At the r2SCAN level, the (11-20) facet of SnGeSeTe (R3m, #160) (8.4 Å film) shows an ionization potential (IP) of 4.95 eV.
At the r2SCAN level, Y15RuO24 (R-3, #148) shows a computed largest energy gap near the Fermi level of 1.677 eV and a computed highest occupied to lowest unoccupied eigenvalue gap of 0.000 eV.
At the HSE06 level, the (100) facet of Pb2HgF6 (Immm, #71) (8.2 Å film) shows a computed band gap Eg of 4.45 eV.
At the r2SCAN level, a (110)-oriented film of Nb8Pt (about 14 Å thick, with Ta for the outermost Nb) shows a work function φ of 4.84 eV.
At the PBEsol level, BaPdAg2Ga4 (R-3m, #166) shows a DOS within ~0.2 eV of EF of 0.434 states/eV per atom, an arithmetic mean of the Voigt and Reuss shear moduli of 20.35 GPa, a VRH Young's modulus of 55.37 GPa, an elastic constant C11 of 115.3 GPa, an elastic constant C12 of 65.03 GPa and an elastic constant C13 of 39.24 GPa.
At the HSE06+D3(BJ) level, tin incorporated on the indium sublattice (site 1 of 5) in In5Ga3Te2Se6 (P1, #1) (1 in 10) shows a computed largest energy gap near the Fermi level of 0.669 eV and a computed highest occupied to lowest unoccupied eigenvalue gap of 0.000 eV.
At the PBEsol level, nickel incorporated on the platinum sublattice (next to 8 Al and 2 Cu) in RhPt2CuAl8 (P422, #89) (1 in 4) shows a DOS within ~0.4 eV of EF of 0.429 states/eV per atom.
At the PBEsol level, the (010) facet of NbWAl6 (C2/m, #12) (9.7 Å film) shows a DOS within ~0.2 eV of EF of 0.314 states/eV per atom.
At the HSE06 level, sodium incorporated on the molybdenum sublattice in AlB2-type MoB2 (1 in 18) shows an energy of substitution of 0.59 eV.
According to LDA, a neutral vacancy on the zinc sublattice (site 2 of 2) in Mg2Zn2STe3 (Pm, #6) (32-atom cell, from the pure elements) (remark: doubtful: it includes the strain energy of another functional's geometry) has an E_form of 2.67 eV.
At the r²SCAN+rVV10 level, the (001) surface of FeNb2O6 (C2/m) (17.9 Å film) shows a surface energy γ of 1.27 J/m^2.
At the PBEsol level, Zr substituting for Hf in Hf2GaN (R-3m) (1 in 14) shows a DOS within ~0.4 eV of EF of 0.340 states/eV per atom.
According to SG4, Hf5NbIn2 (I4/mmm, #139) (remark: doubtful: it includes the strain energy of another functional's geometry) has a formation energy from the elements of -0.09 eV atom⁻¹.
At the PBEsol level, the (100) facet of ScPd7As2 (I4/mmm, #139) (6.0 Å film) shows a surface energy γ of 1.45 J/m^2.
According to HISS, the (100) surface of Ni3GeSe4 (I-42m) (13.4 Å film) (remark: doubtful: it includes the strain energy of another functional's geometry) has a surface energy γ of 0.51 J/m^2.
According to r²SCAN+D3(BJ), Hg substituting for Ag in AgC4N3 (Ima2) (1 in 4) has an energy of substitution of 1.26 eV.
At the LDA level, La2Co2Si (R-3m, #166) shows a DOS within ~0.4 eV of EF of 1.079 states/eV per atom.
At the r²SCAN+rVV10 level, an atomically thin sheet of InSbSe (Cm, #8) (2 layers) (remark: doubtful) shows an ionization potential (IP) of 4.97 eV.
At the rev-vdW-DF2 level, RuTlF6 (R-3, #148) shows a highest spin magnetic moment among all atomic sites of 2.049 Bohr magnetons.
According to r2SCAN, a neutral vacancy on the silver sublattice in AgZn4 (I4/mmm, #139) (25-atom cell) has a DOS within ~0.4 eV of EF of 0.266 states/eV per atom.
At the r2SCAN level, a neutral H interstitial in Ta4CoP (P4/mcc) (24-atom cell, from the pure elements) shows an E_form of 0.06 eV.
According to HSE06, LaCu4Ga (F-43m, #216) has a computed largest energy gap near the Fermi level of 0.406 eV and a computed highest occupied to lowest unoccupied eigenvalue gap of 0.406 eV.
At the r2SCAN level, the (100) facet of Ca3Ag2 (P4/mbm, #127) (4.0 Å film) shows a ⟨dNN⟩ of 2.900 Å, a geometric slab thickness excluding atomic radii of 3.075 Å and a shortest interatomic distance d_min of 2.672 Å.
According to r²SCAN+D3(BJ)-ATM, YSc6InSiN7 (P1, #1) (far pair) has a computed highest occupied to lowest unoccupied eigenvalue gap of 0.000 eV.
According to HSE06, Y4GeBiTe2 (P2/m, #10) has a bulk elastic modulus of 63 GPa.
At the optB86b-vdW level, Lu substituting for La (15-fold site) in La3Cu (Pnma) (1 in 24) shows a DOS within ~0.4 eV of EF of 1.339 states/eV per atom.
According to r²SCAN+rVV10, Zr2ScRhCu2Al3 (Amm2, #38) (remark: doubtful: it includes the strain energy of another functional's geometry) has an energy of mixing ΔE_mix (reference states: Zr3RhCu2Al3 and Sc3RhCu2Al3, both in space group P-62m) of 2.968 meV per atom.
According to r²SCAN+D3(BJ), a neutral vacancy on the nitrogen sublattice (next to 2 Hf and 4 Ti) in HfTi4MoN6 (C2/m, #12) (36-atom cell) has a DOS within ~0.4 eV of EF of 0.405 states/eV per atom.
According to PET-MAD-S 1.6 (machine-learned potential), the (110) facet of Ti5CN4 (I4/mmm, #139) (4.2 Å film) has a surface energy γ of 1.67 J/m^2.
According to r²SCAN+rVV10, the (110) facet of Fr3FeF6 (Fm-3m, #225) (6.8 Å film) has a surface energy γ of 0.27 J/m^2.
At the SCAN+rVV10 level, a neutral vacancy on the cadmium sublattice (site 6 of 6) in Cd6HgS5Se2 (R3m, #160) (42-atom cell, from the pure elements) (remark: doubtful: it includes the strain energy of another functional's geometry) shows an E_form of 4.37 eV.
According to r²SCAN+D4, Ca3MgN (Pm-3m, #221) has a DOS within ~0.4 eV of EF of 0.624 states/eV per atom.